DFT results

r2SCAN on HSE06 geometries predicts that Na on Al's site in wurtzite AlN [P63mc] (charge +2, spin 1, about C3v symmetry, nucleus: N with 3 Al at 1.91 Å and 1 Na at 2.28 Å, 3.58 Å from the atom with the most spin) (remark: the ground state is unsure; may be spin-contaminated; in a test radical the isotropic part was over 25% off the all-electron value) has an isotropic ¹⁴N hyperfine coupling a of -19.5 MHz and an axial ¹⁴N hyperfine coupling b (A∥ = a + 2b) of -16.2 MHz.